Crystal; Case; Functional; Remark; Result
amorphous SiO2 with 4.1 OH per nm²; "reaction O-[C6H12BO2]* + MoCl5 → O-MoCl4* + [C6H12BO2]Cl at a full inhibitor layer of pinacolborane (bound by HBpin + H* → BC6H12O2* + H2; 2.8 per nm²), 1.45 nm² cell, gas at 10 Pa"; transition-state theory on optB88-vdW//r2SCAN+rVV10; "not checked against measurements; one patch of a glass that a learned potential made; the reference layer relaxed to a lower form; the slab has a lower form; with estimated vibrations"; "lg(r_net / s⁻¹) per site, competing pathways excluded, T = 250 °C -13.1; lg(r_net / s⁻¹) per site, competing pathways excluded, T = 400 °C -10.3; lg(r_net / s⁻¹) per site, competing pathways excluded, T = 550 °C -8.5"
a-Al2O3 slab with 7.2 surface OH per nm²; "reaction O-H* + MoCl5 → O-MoCl4* + HCl at a full inhibitor layer of butylsilane (bound by SiH3(nBu) + H* → SiC4H11* + H2; 2.7 per nm²), 1.11 nm² cell, gas at 10 Pa"; transition-state theory on optB88-vdW//r2SCAN+rVV10; "not checked against measurements; an unconfirmed saddle; one patch of a glass that a learned potential made; the separated products may be too high; the slab has a lower form; with estimated vibrations"; "lg(r_net / s⁻¹) per site, competing pathways excluded, T = 250 °C -3.5; lg(r_net / s⁻¹) per site, competing pathways excluded, T = 400 °C -3.3; lg(r_net / s⁻¹) per site, competing pathways excluded, T = 550 °C -3.1"
β-Si3N4(0001) with 6.0 OH and 6.0 NH per nm²; reaction O-H* + HfCl4 → O-HfCl3* + HCl, 1.50 nm² cell, gas at 10 Pa; transition-state theory on ωB97M-V//r2SCAN+rVV10; "r2SCAN+rVV10 missed its lab check on sticking probabilities; a lower path may exist; includes a surface proton's move; the slab has a lower form"; "lg(r_net / s⁻¹) per site, competing pathways excluded, T = 150 °C -6.6; lg(r_net / s⁻¹) per site, competing pathways excluded, T = 250 °C -3.0; lg(r_net / s⁻¹) per site, competing pathways excluded, T = 350 °C -1.3; lg(r_net / s⁻¹) per site, competing pathways excluded, T = 450 °C -1.2"
Ru (0001), bare; "reaction AlMe3 → AlMe2* + Me* (AlMe3 = trimethylaluminium) at a full inhibitor layer of acetic acid (bound by AcOH → C2H3O2* + ½ H2; 7.6 per nm²), less one molecule per cell,, 1.57 nm² cell, gas at 10 Pa"; transition-state theory on optB88-vdW//r2SCAN+rVV10; "not checked against measurements; from a constrained structure, not a true saddle; the product can fall back, so it assumes a further step that takes 1 s; the top may be a constrained point on the way into the layer; with estimated vibrations"; "lg(r_net / s⁻¹) per site, competing pathways excluded, T = 150 °C 2.9; lg(r_net / s⁻¹) per site, competing pathways excluded, T = 250 °C 0.7; lg(r_net / s⁻¹) per site, competing pathways excluded, T = 350 °C -1.7"
a-HfO2 slab with 6.7 surface OH per nm²; "reaction [C4H9S]* + Hf(MeCp)2Me(OMe) → Me* + [C4H9S]Hf(MeCp)2(OMe) (Hf(MeCp)2Me(OMe) = methoxo(methyl)bis(methylcyclopentadienyl)hafnium) at a full inhibitor layer of butanethiol (bound by BuSH + OH* → C4H9S* + H2O; 3.3 per nm²), 1.19 nm² cell, gas at 10 Pa"; transition-state theory on ωB97M-V//r2SCAN+rVV10; "not checked against measurements; one patch of a glass that a learned potential made; with estimated vibrations"; "lg(r_net / s⁻¹) per site, competing pathways excluded, T = 150 °C -9.5; lg(r_net / s⁻¹) per site, competing pathways excluded, T = 250 °C -8.6; lg(r_net / s⁻¹) per site, competing pathways excluded, T = 350 °C -7.9"
W (110), bare; "reaction Hf(NMe2)4 → C8H23HfN4* + H* (by C-H scission; Hf(NMe2)4 = tetrakis(dimethylamido)hafnium) at a full inhibitor layer of hexafluoroacetylacetone (enol) (bound by Hhfac → C5HO2F6* + ½ H2; 2.0 per nm²), 1.48 nm² cell, gas at 10 Pa"; transition-state theory on optB88-vdW//r2SCAN+rVV10; "not checked against measurements; a product has no bond to the surface, and might desorb; assumes that the H is carried off; the inhibitors move aside, over an unknown barrier; with estimated vibrations"; "lg(r_net / s⁻¹) per site, competing pathways excluded, T = 150 °C 2.4; lg(r_net / s⁻¹) per site, competing pathways excluded, T = 250 °C 0.7; lg(r_net / s⁻¹) per site, competing pathways excluded, T = 350 °C -0.5"
pristine TiN(100); "reaction [C5H9O2]* + Ru(tmm)(CO)3 → [C5H9O2]Ru(tmm)(CO)2* + CO (Ru(tmm)(CO)3 = tricarbonyl(trimethylenemethane)ruthenium) at a full inhibitor layer of pivalic acid (bound by tBuCOOH → C5H9O2* + ½ H2; 3.9 per nm²), 1.78 nm² cell, gas at 10 Pa"; transition-state theory on rev-vdW-DF2//r2SCAN+rVV10; "not checked against measurements; from a constrained structure, not a true saddle; its electronic state is in doubt; the final products' energy is unknown; the reference layer relaxed to a lower form; with estimated vibrations"; "lg(r_net / s⁻¹) per site, competing pathways excluded, T = 150 °C -109.2; lg(r_net / s⁻¹) per site, competing pathways excluded, T = 250 °C -88.8; lg(r_net / s⁻¹) per site, competing pathways excluded, T = 350 °C -74.9"